DFT (r2SCAN) run on Ti₁₀CrSb₅ in I422 finished: Fermi-level DOS including spin-orbit effects = 0.78 per eV per atom